DFT results

At the r2SCAN level, Cs3Rb3ZnF8 in R-3m shows a distance to the next valence band of 0.00 eV.

According to r2SCAN, MgCd2UO6 in P21/c has a distance to the next valence band of 0.09 eV.

At the r2SCAN+rVV10 level, RbNbCl6 in R-3 shows a distance to the next valence band of 0.00 eV.

According to r2SCAN+rVV10, Cs3Cu2Br5 in Pnma has a distance to the next valence band of 0.00 eV.

At the r2SCAN+rVV10 level, Mg2SiTe4 in I-42m shows a distance to the next valence band of 0.39 eV.

At the r2SCAN level, NaLiPbO3 in C2/m shows a distance to the next valence band of 0.00 eV.

According to r2SCAN, huntite-type LuAl3(BO3)4 has a distance to the next valence band of 0.01 eV.

According to r2SCAN+rVV10, AsBr5Cl6 in P-1 has a distance to the next valence band of 0.16 eV.

At the r2SCAN level, Ruddlesden–Popper K2SrTa2O7 shows a distance to the next valence band of 0.00 eV.

According to r2SCAN+rVV10, NaBaScBr6 in P-31c has a distance to the next valence band of 0.00 eV.

At the r2SCAN level, Na2Li2B2O5 in Cmcm shows a distance to the next valence band of 0.00 eV.

According to r2SCAN, Cs3LiP2O7 in C2221 has a distance to the next valence band of 0.00 eV.

At the r2SCAN level, CuScSe2 in P2/m shows a distance to the next valence band of 0.01 eV.

According to r2SCAN, Nb2FeNiSn2 in I-42d has a distance to the next valence band of 0.00 eV.

At the r2SCAN level, LiAlGe in F-43m shows a distance to the next valence band of 0.00 eV.

According to r2SCAN, SrLaS2F in P4/nmm has a distance to the next valence band of 0.00 eV.

At the r2SCAN+rVV10 level, RbHgCl3 in C2/m shows a distance to the next valence band of 0.03 eV.

According to r2SCAN, ordered Rb0.25Na0.5Li0.25F in Cmcm has a distance to the next valence band of 0.00 eV.

According to r2SCAN, ordered Cs0.5Na0.5AcO2 in Cmcm has a distance to the next valence band of 0.00 eV.

According to r2SCAN, Cs2AuH5 in I4mm has a distance to the next valence band of 2.50 eV.

At the r2SCAN+rVV10 level, AsOF in Cc shows a distance to the next valence band of 0.76 eV.

At the r2SCAN level, Na2PmSmS4 in P2/m shows a distance to the next valence band of 0.00 eV.

At the r2SCAN level, BaCdPH in R-3m shows a distance to the next valence band of 0.00 eV.

At the r2SCAN level, CuNbO3 in P-1 shows a distance to the next valence band of 0.16 eV.